Computed values

Compound & Space group & System & Method & Remark & Result \\
\hline
tetragonal Ta & P4$_{2}$/mnm, tetragonal & diffusion of interstitial He, highest saddle point along the three-dimensional migration path, He with 3 Ta in its first coordination shell & DFT (r2SCAN) & rough, from a coarse k-mesh & Ω$_{rel}$ 6.6 Å³ \\
tetragonal Ti$_{2}$CN & I4$_{1}$/amd, tetragonal & diffusion of interstitial O, relaxed state O sitting on a N site, N expelled, highest saddle for 3D migration, O surrounded by 2 C, 4 Ti and 1 N & DFT (r2SCAN) & rough, from a coarse k-mesh & Ω$_{rel}$ 10.1 Å³ \\
cubic InP & F$\bar{4}$3m, cubic & Ga$_{P}$ center, lowest-energy structure taken separately for each charge & hybrid DFT (HSE06) & the spin is unsure & relaxation volume of the defect with charge 0 10.7 Å³; min. slope of formation energy vs. (001) biaxial tensile strain across orientational variants of the defect, charge 0 -68 meV/%; max. slope of formation energy vs. (001) biaxial tensile strain across orientational variants of the defect, charge 0 -31 meV/%; strain derivative of the defect formation energy for uniaxial stress along [110] (tensile strain positive), charge state 0, minimum over defect orientations -61 meV/%; strain derivative of the defect formation energy for uniaxial stress along [110] (tensile strain positive), charge state 0, maximum over defect orientations -6 meV/% \\
hexagonal GaN & - & (Mn$_{Ga}$ + v$_{Ga}$) complex, lowest-energy structure taken separately for each charge & hybrid DFT (HSE06) & the spin is unsure; not checked against measurements & relaxation volume of the defect with charge 0 3.1 Å³; formation energy sensitivity to equibiaxial tensile strain in the (001) plane for the defect with charge 0, ∂E$_{form}$/∂ε -109 meV/%; strain derivative of the defect formation energy for uniaxial stress along [100] (tensile strain positive), charge state 0, minimum over defect orientations -47 meV/%; strain derivative of the defect formation energy for uniaxial stress along [100] (tensile strain positive), charge state 0, maximum over defect orientations -32 meV/% \\
HfZrO$_{4}$ & Pc, monoclinic & (Ga$_{Hf}$ + W$_{Hf}$) complex, chemically ordered alloy, most stable configuration at every charge state & DFT (r2SCAN) & not checked against measurements & relaxation volume of the defect with charge 0 -4.8 Å³ \\
α-Al$_{2}$O$_{3}$ & - & Rh$_{i}$ center, lowest-energy structure taken separately for each charge & DFT (r2SCAN) & not checked against measurements & relaxation volume in charge state +3 with the Fermi level at the valence band maximum 18.7 Å³; relaxation volume at charge +3, Fermi level at the bottom of the conduction band 42.6 Å³; strain derivative of the defect formation energy, dE_f/dε, for biaxial tension in the (001) plane, q = +3, E$_{F}$ at the VBM -3 meV/%; slope of defect formation energy vs. tensile strain, uniaxial stress along [100], charge +3, Fermi level at the valence band edge -1 meV/% \\
3C-SiC & F$\bar{4}$3m, cubic & Au$_{Si}$ center, lowest-energy structure taken separately for each charge & hybrid DFT (HSE06) & the spin is unsure; not checked against measurements & relaxation volume in charge state -1 with the Fermi level at the valence band maximum 9.2 Å³; relaxation volume at charge -1, Fermi level at the bottom of the conduction band 9.6 Å³; strain derivative of the defect formation energy, dE_f/dε, for biaxial tension in the (001) plane, q = -1, E$_{F}$ at the VBM -177 meV/%; strain derivative of the defect formation energy for uniaxial stress along [110] (tensile strain positive), charge state -1, E$_{F}$ at the VBM, minimum over defect orientations -118 meV/%; strain coefficient of the formation energy (tension positive) for uniaxial loading along [110] with free lateral relaxation, most positive over orientations, charge -1, Fermi level at E$_{V}$ -68 meV/% \\
monoclinic HfO$_{2}$ & - & (Nb$_{Hf}$ + Sc$_{Hf}$) complex, lowest-energy structure taken separately for each charge & DFT (r2SCAN) & not checked against measurements & relaxation volume of the defect with charge 0 -3.1 Å³; formation energy sensitivity to equibiaxial tensile strain in the (001) plane for the defect with charge 0, ∂E$_{form}$/∂ε 64 meV/%; ∂E$_{form}$/∂ε for [100] uniaxial loading with free lateral relaxation, tensile strain positive, charge 0 18 meV/% \\